Within r²SCAN, Pb3F5Br (Cmc2_1) (at p = 4.5 GPa) is found to have a calculated band gap of 3.9 eV.
ScAsO4 (I-4) was studied in PBE (remark: without LO-TO splitting), where its top optical phonon equals 926 cm-1.
ReSTe (P-6m2) was studied in PBE+D3(BJ), where its density of states within about 0.2 eV of the Fermi level equals 0.827 states/eV per atom, its spin polarisation near the Fermi level equals 4.32 % and its largest spin moment on one atom equals 0.227 μB.
TiSi2N4 (I-42d) was studied in PBE, where its density equals 3.525 g/cm³, its mean distance to the nearest neighbour equals 1.791 Å, its lattice constant a equals 6.780 Å, its lattice constant c equals 6.560 Å and its mean distance from the Ti site to its 4 nearest neighbours equals 1.931 Å.
Within MACE-MPA-0 (machine-learned potential), B2 NiAl (Pm-3m) (+0.5% biaxial strain in the (001) plane) is found to have an energy relative to the unstrained cell of 0.298 meV/atom and a mean in-plane stress, positive in tension of 0.801 GPa.
Within PBEsol, TaCuAl10 (R-3) (+2% strain applied along the [0001] axis) is found to have a lattice constant c of 26.87 Å, a density of 4.505 g/cm³, a mean distance to the nearest neighbour of 2.750 Å, a shortest distance from Ta to its first shell of neighbours of 2.793 Å, a longest distance from Ta to its first shell of neighbours of 2.855 Å and a mean transverse strain of -0.735 %.
SnWO5 (Amm2) ((010)-plane biaxial strain: -1%) was studied in MACE-MPA-0 (machine-learned potential), where its energy relative to the unstrained cell equals 3.668 meV/atom and its mean in-plane stress, positive in tension equals -4.163 GPa.
Hf2Ta3C5 (R-3m) (at 1.5 GPa) was studied in PBE, where its volume equals 12 Å³/atom.
Within r²SCAN, Ti4NbN5 (I4/m) ((001)-plane biaxial strain: -3%) is found to have a lattice constant a of 6.558 Å, a lattice constant c of 4.337 Å, a density of 6.310 g/cm³, a mean distance to the nearest neighbour of 2.050 Å, a shortest distance from Ti to its first shell of neighbours of 2.033 Å and a longest distance from Ti to its first shell of neighbours of 2.169 Å.
Within PET-OMat-S (machine-learned potential), rock salt ZrC (Fm-3m) (remark: without LO-TO splitting) is found to have a top optical phonon of 360 cm-1. Measurements on ZrC (Fm-3m) find a zone-centre TO phonon of 13 THz (zone-centre optical mode, TO and LO not distinguished).
Cd4Te3Se (R3m) was studied in PBEsol, where its energy of formation equals -0.3 eV/atom.
Within revTPSS, NiRhCo2 (P3m1) is found to have a net moment of 1.2 μB/atom.